beta-La2WO6 (space group P212121) by DFT-r2SCAN => single-crystal elastic constant C11 224 GPa, single-crystal elastic constant C12 97.2 GPa, single-crystal elastic constant C13 98.9 GPa, single-crystal elastic constant C22 157 GPa, single-crystal elastic constant C23 96.0 GPa, single-crystal elastic constant C33 223 GPa
monoclinic Sc₆Ge₂SbS₃ (space group #12) by DFT-r2SCAN => single-crystal elastic constant C44 70.7 GPa, single-crystal elastic constant C55 46.7 GPa, single-crystal elastic constant C66 48.7 GPa, single-crystal elastic constant C15 8.8 GPa, single-crystal elastic constant C25 -5.6 GPa, single-crystal elastic constant C35 -8.3 GPa